DFT results

Crystal	Space group	Case	Method	Lowest optical phonon at the zone centre (negative if imaginary) [cm⁻¹]
ordered Ge0.5Si2.5C	#25	ε_[100] = +1.2%, uniaxial	DFT (r2SCAN)	109.8